r2SCAN+rVV10 predicts that the reaction Si-N + HF → Si-F + H-N of one molecule with one Si-N bond in silicon-rich hydrogenated amorphous silicon nitride (SiN:H) with 13% H (modelled as Si52N56H16) (at one 1.75 Å bond picked as typical, with the attacked Si bonded to 4 N, and the leaving N to 3 Si at angles of 118° and 127° to the bond) (remark: the glass is a bond-switching model; the attacked bond doesn't fully break; a higher saddle may lie on the way) has a calculated gap of the cell at Γ (at the transition state) of 2.59 eV. r²SCAN predicts that an O atom (bonded to 3 In and 1 Zn at 2.01 to 2.27 Å) in In-Ga-Zn oxide (amorphous, 4:1:1 metal atomic ratio) (non-defective cell, melt-quench realization 2) (remark: such values missed their lab check; a learned potential made the glass) has a quadrupole coupling C_Q of ¹⁷O of -1.29 MHz and a field-gradient asymmetry η of 0.66. ωB97M-V//ωB97X-D3(BJ) predicts that the gas-phase reaction Zr(N(CH3)2)4 + cyclo[OSiH2OSiH2] → Zr(OSiH2OSiH2N(CH3)2)(N(CH3)2)3 (second reactant: a molecular model of a siloxane ring of two Si; surface modeled: silica) (remark: not checked against measurements) has a transition-state enthalpy at 298 K (relative to the separated reactants, singlet path, step 2 of 2) of -129.5 kJ/mol. HSE gives strontium- and tin-codoped wurtzite AlN, with 8.33% and 8.33% of cation sites occupied, respectively (zero external stress, random alloy modelled by one Al40Sr4Sn4N48 SQS) a longitudinal sound speed along c at open circuit of 9.21 km/s. r2SCAN on r2SCAN+rVV10 geometries predicts that a C atom (in C6H18N3Si; bonded to 3 H and N; one of 6 alike) of the adsorbed product of the step O-H* + SiH(NMe2)3 → O-Si(NMe2)3* + H2 on SiO2(101) (α-cristobalite, single SiOH: 4.9 nm⁻²) (0.61 nm⁻² coverage) (remark: the product may have lower forms) has a Bader charge of C (ground state) of 0.42 e, a Bader charge of C (with the core hole, counting its charge) of -0.72 e, an adsorbate's gain of Bader electrons with the core hole (which overstates the charge transfer) of 0.06 and a range of the initial-state C 1s shifts over the like atoms (highest less lowest) of 0.31 eV. r²SCAN gives an O atom (bonded to 1 In, 1 Ga and 1 Zn at 1.85 to 2.09 Å) in In-Ga-Zn oxide (amorphous, 1:1:2 metal atomic ratio) (non-defective cell, melt-quench realization 4) (remark: such values missed their lab check; a learned potential made the glass) a quadrupole coupling C_Q of ¹⁷O of 5.41 MHz and a field-gradient asymmetry η of 0.19. r2SCAN+rVV10 gives lithium- and silicon-codoped wurtzite GaN, with 8.33% and 16.7% of cation sites occupied, respectively (zero external stress, random alloy modelled by one Ga36Si8Li4N48 SQS) an effective coordination number of N of 3.7 and a mean bond length of N of 1.897 Å. r2SCAN-D4/SMD//B3LYP-D4 with no outer waters gives the aqueous conversion of [Zn(C3H2O4)2(H2O)]²⁻ (trigonal bipyramidal, singlet, ligand bound by 4 carboxyl O) to [Zn(C3H2O4)2(H2O)2]²⁻ (trigonal bipyramidal, singlet, ligand bound by 3 carboxyl O) (balanced by liquid water; ligand, in any protonation state: malonate) (remark: not checked against measurements) a standard Gibbs energy change at 25 °C of 12.3 kJ/mol. harmonic transition-state theory on RPBE//rev-vdW-DF2 gives the dissociation of adsorbed CoO(CH2CHCH2) into adsorbed Co(CH2CHCH2) and O on Co(0001) a log10 of the forward rate constant in s⁻¹ (200 °C) of 8.1, a log10 of the forward rate constant in s⁻¹ (300 °C) of 8.9, a log10 of the forward rate constant in s⁻¹ (400 °C) of 9.5 and a log10 of the backward rate constant in s⁻¹ (300 °C, per site at unit coverages) of 10.4. HSE predicts that interstitial Co in zinc-blende CdS (F-43m) has a distance from the Co atom to its nearest neighbour, S (charge +2) of 2.38 Å and a distance from the Co atom to its nearest neighbour, S (charge +1) of 2.40 Å. G₀W₀@r2SCAN + r2SCAN relaxation energies predicts that a tin-on-yttrium substitution in trigonal yttrium oxide fluoride (remark: the host's gap may be too narrow; not converged with the cell's size; not checked against measurements) has a transition level above valence band (+1/-1) of 4.02 eV. HSE predicts that F on O's site in a stack of orthorhombic Hf0.5Zr0.5O2 between TiN(111) electrodes with 5.6 more O per nm² (1.3 Å from the electrode's outer plane at interface 2, at a site bonded to 3 Ti + 1 Zr, 6.3×10¹³ per cm²) (remark: one site in one model; run without spin; only its sign was checked against measurements) has a shift of the electron barrier (positive if the effective work function rises) of -0.07 eV. ωB97M-V without VV10//ωB97X-D3(BJ) predicts that gaseous Mg(OMe) (name: methoxomagnesium) (remark: not checked against measurements) has a mean static electronic polarizability of 10.1 Å³. ωB97M-V/SMD//B3LYP-D4 with no outer waters predicts that [Hf(C2H5O7P2)(OH)(H2O)3] (solvent: water) (pentagonal bipyramidal, singlet, ligand bound by 3 phosphoryl O, protonated at alcohol O and phosphoryl O; ligand, in any protonation state: 1-hydroxyethane-1,1-diphosphonate) has a HOMO energy of -9.664 eV, a LUMO energy (may be a diffuse state) of 0.528 eV, a continuum solvation energy of -307.3 kJ/mol and a dipole moment of 24.88 D. transition-state theory on optB88-vdW//r2SCAN+rVV10 predicts that the reaction [C2H3O2]* + HfI4 → I* + [C2H3O2]HfI3* at a full inhibitor layer of acetic acid (bound by AcOH → C2H3O2* + ½ H2; 6.7 per nm²) on bare (111) face of copper (at a gas pressure of 10 Pa, in a 1.48 nm² simulation cell) (remark: not checked against measurements; a product has no bond to the surface, and might desorb; the top may be a constrained point on the way into the layer; with estimated vibrations) has a log10 of the reverse rate constant in s⁻¹ (250 °C) of -1.2. r2SCAN+rVV10 predicts that gadolinium- and cerium-doped Pca2_1 ZrO2 with the two dopants on 6.25% and 3.12% of the cation sites respectively and 1.56% of the O sites vacant for charge compensation (zero external stress, random alloy modelled by one Zr29Gd2CeO63 SQS) (remark: not checked against measurements) has a lattice constant a of 5.291 Å, a lattice constant b of 5.094 Å and a lattice constant c of 5.128 Å.